Calculated properties

We ran rev-vdW-DF2 with HSE06 band edges on O<sub>i</sub> in B20 ruthenium monosilicide (Δμ<sub>i</sub> = 0 for all elements, relative to the elemental phases) (remark: an unsure finite-size correction; a lower state may be missing; not checked against measurements) and found that its midgap formation energy is 0.70 eV and its equilibrium charge state for a mid-gap Fermi level is 0.00 e.
We ran DFT-PBEsol on wurtzite-structure AlN with 16.7% of its cation sites occupied by La ((0001) film, +2% epitaxial strain, one Al<sub>40</sub>La<sub>8</sub>N<sub>48</sub> SQS supercell, single-domain state) (remark: not checked against measurements) and found that its elastic modulus C11 is 248 GPa, its elastic modulus C12 is 107 GPa, its elastic modulus C13 is 99 GPa, its elastic modulus C33 is 254 GPa and its elastic modulus C44 is 79 GPa.
We ran ωB97M-V//r2SCAN+rVV10 on Ru(EtCp)2 adsorbed on hydroxylated bixbyite Y2O3(111), with 3.1 bridging OH per nm² (undissociated, 0.52 molecules/nm²) (remark: not checked against measurements) and found that its E<sub>ads</sub> (negative for stable adsorption) is -1.25 eV.
When the reaction BrF<sub>3</sub>(g) + e⁻ → BrF<sub>2</sub>⁺(g) + F(g) + 2e⁻ is calculated with ωB97M-V//ωB97X-D3(BJ) (remark: not checked against measurements), the 0 K thermochemical limit for the reaction is 12.82 eV.
We ran PBE0-D3(BJ)//ωB97X-D3(BJ) on the dissociative attachment process e + MoO<sub>2</sub>H<sub>2</sub> → H + MoO<sub>2</sub>H⁻ in the gas phase (remark: not checked against measurements) and found that its 0 K thermochemical limit for the reaction is 0.65 eV.
When perovskite-type CaTiO<sub>3</sub> ((001) film at -3% biaxial strain, space group Pm, pseudocubic axes a ≤ b, single domain at 0 K and fixed strain) is calculated with r2SCAN+rVV10 with PBEsol's Born charges and ε∞ (remark: this method missed its lab check; the cell is polar, so this may be a frozen ferroelectric's response; r2SCAN+rVV10 overestimates undoped CaTiO3's permittivity), the mean static dielectric constant ε<sub>0</sub> is 50.3, the static ε<sub>r</sub> perpendicular to the film surface is 42.5, the static dielectric constant along a is 53.6, the zero-frequency dielectric constant for E ∥ b is 54.7 and the static k value in the c direction is 42.5.
When scission of surface-bound CH<sub>3</sub>C into surface-bound CH<sub>3</sub> and a carbon adatom on the Al termination of Al<sub>3</sub>Ta(110) is calculated with RPBE//rev-vdW-DF2, the E<sub>a</sub> from the adsorbed reactant is 2.03 eV.
When polar o-phase HfO<sub>2</sub> with Zr on 50% of cation sites, the dopants occupying neighbouring cation planes one after another, perpendicular to the Pca2_1 c axis (uniform P → −P switching, polar ↔ spacer layer conversion, unstressed Hf<sub>16</sub>Zr<sub>16</sub>O<sub>64</sub> cell) is calculated with DFT-r2SCAN (remark: the same calculation in r2SCAN+rVV10 missed its lab check; another path to the same state is lower; real films switch at far lower fields), the intrinsic coercive field for forward switching, from the steepest slope of the energy path is 13.4 MV/cm and the intrinsic E<sub>c</sub> from the steepest slope of the path (backward) is 13.7 MV/cm.
We ran rev-vdW-DF2 on zinc-blende cobalt mononitride (remark: has imaginary modes) and found that its nearest-neighbor Co-Co distance is 2.992 Å, its shortest cobalt-nitrogen distance is 1.832 Å and its nearest-neighbor N-N distance is 2.992 Å.
When the Ba-Cu-Ga compound BaCu<sub>2</sub>Ga (space group R-3m) (r2SCAN-relaxed structure) is calculated with DFT-r2SCAN, the ρ₀λ product along a (constant mean free path approximation) is 10.6 ×10⁻¹⁶ Ω m², the c-axis ρ₀λ figure of merit in the constant-mean-free-path approximation is 50.5 ×10⁻¹⁶ Ω m² and the resistivity times electron mean free path (same λ for all states, from the directional mean of the conductivity) is 14.4 ×10⁻¹⁶ Ω m².
When about 10 Å of melt-quenched Ti<sub>2</sub>ON sandwiched between fcc Cu(111) contacts (lowest-E of 3 small samples, bottom → top, close-packed rows ∥, leads aligned) is calculated with r2SCAN + Landauer transport (remark: this method missed its lab check on sharp joins of pure metals; a learned potential made the glass), the spin-up areal resistance is 7.96 fΩ m² and the spin-down RA product is 8.21 fΩ m².
We ran rev-vdW-DF2 on COH_ad → CO_ad + H_ad on PtSi (011) (Si-terminated, axes b < a < c) (remark: the surface itself rearranges) and found that its oxygen-hydrogen distance in the activated complex (bond being broken) is 1.29 Å, its TS imaginary mode frequency with a frozen slab (absolute value) is 1224 cm^-1, its net atomic Bader charges summed over the adsorbate in the transition state is -1.04 e and its ZPE difference between transition state and initial state is -0.20 eV.
We ran rev-vdW-DF2 on F* on Ir(211) with 5.5 pre-adsorbed H* per nm² (slab area 1.09 × 10⁻¹⁴ cm² per cell) and found that its net Bader charge of the adsorbate is -0.58 e, its adsorbate-induced work function change is 0.10 eV and its wavenumber of the stiffest harmonic adsorbate mode is 393 cm^-1.
When the product-side complex along the gas-phase abstraction path from WOCl<sub>4</sub> + SiH<sub>3</sub> to WOCl<sub>3</sub> + SiH<sub>3</sub>Cl (2S+1 = 2) is calculated with ωB97M-V//ωB97X-D3(BJ) (remark: not checked against measurements; strong spin-orbit coupling is left out), the enthalpy relative to the separated reactants at 298 K is -228.7 kJ mol⁻¹.
We ran r2SCAN+rVV10 on isolated Sb atom on substrate-free 1H-MoSe<sub>2</sub> single layer with two side-by-side through-thickness Se divacancies (remark: this method missed its lab check) and found that its E<sub>sheet</sub> + E<sub>free</sub> atom − E<sub>sheet</sub>+atom at the most stable site is 3.40 eV, its energy at the penetration transition state, referenced to the free atom is -2.03 eV, its formation energy at the most stable site, referenced to bulk Sb is -0.60 eV, its energy change on moving one Sb atom from the bulk to the transition state for crossing the sheet is 0.76 eV, its ΔE at the most stable site, relative to an adatom on the defect-free sheet is -3.11 eV and its ΔE<sub>TS</sub> for passing through the sheet (ref. adatom on pristine sheet) is -1.75 eV.
When the Zn<sub>Si</sub>-Al<sub>Si</sub> associate in silicon (Si) (charge -1, atom: Si with 1 Zn at 2.32 Å and 3 Si at 2.33 to 2.37 Å, 2.3 Å from the defect) is calculated with r2SCAN ΔSCF (remark: such values missed their lab check; one k-point can split like atoms by about 0.3 eV; the frozen core may make Si's shifts 10 to 20% too large), the Si 2p core-level binding energy shift from the defect-free crystal is -0.86 eV, the initial-state term of ΔE<sub>B</sub>(Si 2p) (defective minus perfect crystal) is -0.80 eV and the ΔE<sub>B</sub>(Si 2p) due to final-state effects (vs. the pristine host) is -0.06 eV.
When Ni<sub>i</sub> in nickel monosilicide (NiSi) (space group Pnma) is calculated with PBEsol + transition-state theory with r2SCAN vibrations (remark: the same calculation in r2SCAN missed its lab check on diffusion in compounds), the base-10 logarithm of the c-axis defect diffusivity in cm²/s at 300 °C is -17.8.
When AlMe2(OiPr) adsorbed on α-cristobalite SiO2(101) with 4.9 single silanols per nm² (undissociated, 0.61 molecules/nm²) is calculated with r2SCAN+rVV10, the net Bader charge of the adsorbate is 0.09 e and the E<sub>vac</sub>(after adsorption) − E<sub>vac</sub>(before adsorption) is -0.13 eV.
We ran r2SCAN+rVV10 on hydroxylated monoclinic HfO2(001), with 7.6 bridging OH per nm², after adsorbing 3.8 HCl per nm² (1.05 nm² cell) (remark: from a provisional projection) and found that its average H–O ICOHP of added H bonded to 1 O is -9.10 eV and its mean BO(H–O) by ICOBI, added H bonded to 1 O is 0.75.
We ran rev-vdW-DF2 on As in place of one Mo atom 4.1 Å below the Si-terminated Mo3Si(110) surface and found that its z(As) − z(top atoms of clean surface) is -4.08 Å, its As displacement from the ideal lattice site is 0.39 Å, its nearest As–Mo separation is 2.41 Å, its nearest As–Si separation is 2.56 Å, its net Bader charge of As is -0.46 e and its maximum displacement of the host atoms is 0.20 Å.
When a surface Rh atom (bonded to 9 Rh, and to O of the adsorbate; 0.1 Å above the adsorbate-free surface's top heavy atom) beside the adsorbed product of the step MoO2Cl* → MoO2* + Cl* (earlier: MoO2Cl2 dissociates at its bond to Cl) on bare Rh(111) surface (areal coverage of 1.01 per square nanometer) is calculated with RPBE ΔSCF on r2SCAN+rVV10 geometries (remark: its lab check passed, but had no case like this; the product may have lower forms), the binding energy of the Rh 3d5/2 photoemission line (zero at the Fermi level, calibrated using one measured line) is 307.13 eV and the rhodium 3d5/2 core-electron binding energy shift (ΔCEBE) from the same level in the substrate is -0.09 eV.
We ran HSE06 (relaxed in HSE06) on a peroxide-type STH defect (q = +2) in a-InGaZnO (In/Ga/Zn = 1/3/6) (in a few-Å radius around a VBM O site, initial first shell: 4 Zn at 1.96, 1.96, 2.02, 2.04 Å) (remark: a learned potential made the glass; not checked against measurements, and a related check on crystals missed; one site in one model; a lower form of another sort isn't counted) and found that its effective U of the defect is -0.84 eV.
We ran PBE0-D3(BJ) on the gas-phase reaction Al(CH3CH(CH2)CH3)2Br → Al(CH3CH(CH2)CH3)Br + CH3CH(CH2)CH3 (remark: not checked against measurements) and found that its ΔH_298K of reaction is 310.4 kJ mol⁻¹ and its entropy change of the reaction at 298 K and 1 bar is 203 J/(mol K).
When wurtzite-structure Al<sub>0.75</sub>Sc<sub>0.25</sub>N with 12.5% of its cation sites occupied by B (0 GPa, Al<sub>30</sub>Sc<sub>12</sub>B<sub>6</sub>N<sub>48</sub> quasirandom supercell, single configuration, one polar domain) is calculated with r2SCAN+rVV10 (remark: not checked against measurements), the elastic modulus C11 is 305 GPa, the elastic modulus C12 is 146 GPa, the elastic modulus C13 is 128 GPa, the elastic modulus C33 is 230 GPa and the elastic modulus C44 is 108 GPa.